Computed values

Q: What does rev-vdW-DF2 give for the reaction CH3N(CH2)CH2* → CH3N(CH)CH2* + H* on Mo(110) (remark: this method missed its lab check)?
A: The activation energy (E_a) relative to the adsorbed reactant state is 0.61 eV.

Q: What does RPA@PBEsol//r2SCAN+rVV10 give for SiCl₄ adsorbed on Cl-terminated Si(100)-(2×1) with one Cl per dimer atom (undissociated, 0.85 molecules/nm²) (remark: not checked against measurements)?
A: The E_ad (negative values indicate attraction to the surface) is -0.23 eV.

Task: estimate the HSE06 ΔSCF on r2SCAN+rVV10 geometries result for a C atom (in C12H14Hf; bonded to 3 C and Hf; one of 2 alike) of the adsorbed product of the step O-H* + O-Hf(MeCp)2(OMe)* → (O)2Hf(MeCp)2* + MeOH (earlier: Hf(MeCp)2Me(OMe) binds at O-H and loses Me as CH4) on am-SiO₂ with a surface OH concentration of 4.1 per nm² (at a coverage of 0.69/nm²) (remark: its lab check passed, but had no case like this; one small patch, and a learned potential made the glass; the surface is metastable, as it has a lower form; the product may have lower forms).
Answer: C 1s core-electron binding energy (CEBE) from the adsorbate-free substrate's vacuum level on a scale anchored to one measured line 290.43 eV

Q: What does transition-state theory on r2SCAN+rVV10 give for the reaction Mo(PhEt)2 → C16H19Mo* + H* (by C-H scission; Mo(PhEt)2 = bis(ethylbenzene)molybdenum) at a full inhibitor layer of 3-hexyne (bound by hexyne → C6H9* + ½ H2; 3.4 per nm²), less one molecule per cell, on clean (110) facet of W (surface cell area 1.48 nm², p = 10 Pa) (remark: not checked against measurements; a structure isn't fully relaxed; with estimated vibrations)?
A: The lg of the reactive collision probability at the surface at 250 °C is -2.1.

Q: What does PBEsol ΔSCF on r2SCAN+rVV10 geometries give for a surface Co atom (bonded to 9 Co, and to C of the adsorbate; 0.1 Å above the adsorbate-free surface's top heavy atom; one of 2 alike) beside reacted CoCp2 (split into C10H8Co (on Co) and 2 × H (on Co)) on bare Co(0001) (coverage 1.19 per nm²) (remark: its lab check passed, but had no case like this; other products may be lower; about the mean of a spin-split line)?
A: The Co 2p3/2 CLS relative to the substrate component is -0.01 eV.

Task: estimate the DFT-LDA result for the anatase polymorph of TiO₂ with 1 Pb and 2 Ta incorporated substitutionally at Ti sites for every 8 formula units (most stable configuration found, cell and ions fully relaxed, P2 symmetry, ideal anatase axes (a ≤ b), single-domain response at fixed strain, T = 0 K) (remark: the same calculation in r2SCAN+rVV10 missed its lab check; functionals disagree on how polar it is; one mode may be slightly unstable).
Answer: mean zero-frequency dielectric permittivity ε(0) 34.7, ε_s along a 40.0, static dielectric constant along b 40.0 and c-axis static κ 24.2

Task: estimate the a mean-field microkinetic model on r2SCAN+rVV10//rev-vdW-DF2 (worse than guessing on published processes) result for thermal atomic layer deposition of IrAl from sequential pulses of Ir(acac)3 and Al(CH₃)₃ on the Al/Ir-terminated IrAl(110) surface (doses: 10 Pa for 2 s then 100 Pa for 10 s, with 5 s purges, acac: acetylacetonate) (remark: this model missed its lab check; the model has no sink for the precursor's carbon, so any that stays limits growth; no growth of IrAl, with solid C favoured; that may be false, as this functional puts deposition too far uphill; not yet steady).
Answer: net Al deposition per ALD cycle at 300 °C 0.00 atoms/nm² and net Ir deposition per ALD cycle at 300 °C 0.00 atoms/nm²

Task: estimate the a collision-limit estimate on CCSD(T)//PBE0-D3(BJ) with Lindemann falloff result for the gas-phase reaction AlF2I → AlF2 + I (remark: not checked against measurements).
Answer: upper-limit log10 k (k in s⁻¹) at 300 °C with 100 Pa of N₂ as bath gas -17.6

Task: estimate the CCSD(T)//ωB97X-D3(BJ) result for the electron-induced breakup of a free Zn(SH) molecule into atomic zinc, the SH⁺ cation and 2 outgoing electrons (remark: not checked against measurements).
Answer: thermochemical threshold at 0 K 11.56 eV

Q: What does HSE06-D3(BJ)//r2SCAN+rVV10 give for tetrakis(dimethylamido)hafnium adsorbed on a full inhibitor layer of pivalic acid (bound by tBuCOOH + NH2* → C5H9O2* + NH3; 3.4 per nm²), less one molecule per cell, on a-Si₃N₄ slab terminated by NH₂ (4.3 nm⁻²) and NH (4.3 nm⁻²) (cell footprint 1.16 nm²) (remark: not checked against measurements; one patch of a glass that a learned potential made; the slab has a lower form)?
A: The molecular adsorption energy (negative if bound) is -0.83 eV.

Q: What does CCSD(T)//ωB97X-D3(BJ) give for ion-pair production in the gas phase (e + SiOBr → SiO⁺ + Br⁻ + e) (remark: not checked against measurements)?
A: The thermochemical threshold at 0 K is 9.40 eV.

Q: What does B2GP-PLYP-D3(BJ)//ωB97X-D3(BJ) give for gaseous Mo(O)H⁻ (quintet, anion of: hydridooxomolybdenum) (remark: a ground state's spin is unsure)?
A: The ΔE(quintet → triplet) excluding zero-point energy is 0.09 eV.

Task: estimate the r2SCAN+rVV10 result for a surface Cu atom (bonded to H and 9 Cu, and to Al of the adsorbate; 0.1 Å above the adsorbate-free surface's top heavy atom) beside intact adsorbed AlHMe2 on uncovered (111) face of copper (at a coverage of 1.14/nm²).
Answer: Cu-H bond distance 1.59 Å, shortest Cu–Cu bond length 2.51 Å, max. Cu-Cu bond distance 2.56 Å and surface–adsorbate Cu–Al bond length 2.49 Å

Task: estimate the ωB97M-V//ωB97X-D3(BJ) result for gas-phase elimination of an atomic hydrogen anion from C₂H₅⁻ to leave CH₃CH (parent molecule: ethyl radical) (remark: not checked against measurements; a ground state's spin is unsure; more diffuse functions might bind the anion more; the ion is at best metastable).
Answer: dissociation energy at 0 K 3.58 eV

Task: estimate the B3LYP-D4/C-PCM result for the sixth intermediate in the aqueous cleavage of the Si-N bond of Si(NH2)3-NHSi(CH3)3 (a cluster model of SiCN) by H3PO4 (3 further explicit waters, etchant at 1 mol/L, associative path; at this point: adduct).
Answer: length of the Si–N bond to the leaving group 1.770 Å

Q: What does B2GP-PLYP-D3(BJ)//ωB97X-D3(BJ) give for the gas-phase ion-pair formation e⁻ + NbO(OMe)3 → Nb(OMe)3⁺ + O⁻ + e⁻ (remark: not checked against measurements)?
A: The thermochemical threshold at 0 K is 12.05 eV.

Q: What does r2SCAN meta-GGA give for Ti migration by the vacancy mechanism in RuAl (Pm-3m) (on Al's site, paired with a vacancy of Al, rich limits set by the pure elements or spontaneous vacancies, ignoring other compounds) (remark: this method missed its lab check; the vacancy wasn't relaxed in its final electronic state; diffusion in real samples may be far faster)?
A: The activation energy of diffusion with equilibrium vacancies, Ru-rich is 5.88 eV and the activation energy of diffusion with equilibrium vacancies, Al-rich is 7.30 eV.

Task: estimate the LC-ωPBE-D3(BJ)/SMD//B3LYP-D4 result for the aqueous oxidation of the Si-H bond of Si(SiH3)(PH2)(OH)-H (a cluster model of silicon with phosphorus) by HO2⁻ (3 further explicit waters, etchant at 1 mol/L, multistep oxidation) (remark: this method missed its lab check).
Answer: overall free-energy barrier ΔG‡ (25 °C, largest climb from the reactants or any earlier minimum) 77.5 kJ mol⁻¹ and log10 of the per-bond transition state theory rate in s⁻¹ at 25 °C in 1 M etchant -0.8

Task: estimate the DFT-LDA result for La-substituted wurtzite Al₀.₆₇Sc₀.₃₃N (16.7% cation-site substitution) ((0001) layer biaxially strained by +1%, one Al₂₄Sc₁₆La₈N₄₈ quasirandom cell, no configurational averaging) (remark: the same calculation in r2SCAN+rVV10 missed its lab check).
Answer: k_t² 19.0 %

Task: estimate the HSE06 hybrid DFT result for the chlorine interstitial in alpha-GeTe (remark: the guest may have taken a host atom's site).
Answer: shortest Cl–Ge separation, defect charge -1 2.30 Å

Q: What does scalar-relativistic MP2 give for a neutral Tc atom interacting with a neutral Bi atom in vacuum (lowest state found, impact parameter b = 0, vs. E_cm) (remark: not checked against measurements; lacks spin-orbit coupling, which matters here)?
A: The classical turning point at 1 eV is 2.026 Å, the classical turning point at 3 eV is 1.946 Å and the classical turning point at 100 eV is 1.268 Å.

Q: What does r2SCAN meta-GGA give for an ordered substitutional alloy with Sn occupying 1/2 of the Ge sites in Ge (#227) (neutral GeSn supercell, space group F4̄3m, uniaxial tension along [111], all other stress components relaxed)?
A: The ΔV/V_0 at 15% tensile strain is 11.2 %, the ΔV/V_0 at 17.5% tensile strain is 12.9 %, the ΔV/V_0 at 20% tensile strain is 14.6 % and the ΔV/V_0 at 22.5% tensile strain is 16.4 %.

Q: What does r2SCAN meta-GGA give for C on O's site next to a vacancy of O in HfZrO4 (Pc) (polar orthorhombic phase, Hf and Zr in alternate (001) planes, charge 0, on the O site with 2 Zr at 2.03 to 2.16 Å and 1 Hf at 2.13 Å and the O site with 2 Zr at 2.04 to 2.16 Å and 1 Hf at 2.13 Å) (remark: such values missed their lab check, which had only other elements)?
A: The Zr 3d initial-state CLS (binding-energy scale, perfect-crystal reference) of one atom at a distance of 1.9 Å from the defect centre is -0.55 eV, the Hf 4f initial-state CLS (binding-energy scale, perfect-crystal reference) of one atom at a distance of 2.0 Å from the defect centre is -0.06 eV, the Zr 3d initial-state CLS (binding-energy scale, perfect-crystal reference) of one atom at a distance of 2.8 Å from the defect centre is -0.31 eV, the Hf 4f initial-state CLS (binding-energy scale, perfect-crystal reference) of one atom at a distance of 3.0 Å from the defect centre is -0.15 eV, the Zr 3d initial-state CLS (binding-energy scale, perfect-crystal reference) of one atom at a distance of 3.3 Å from the defect centre is -0.10 eV and the Zr 3d initial-state CLS (binding-energy scale, perfect-crystal reference) of one atom at a distance of 4.6 Å from the defect centre is -0.18 eV.

Q: What does ωB97M-V without VV10//ωB97X-D3(BJ) give for gaseous Sn(NHMe)4 (name: tetrakis(methylamido)tin)?
A: The permanent dipole moment (PDM) is 0.01 D.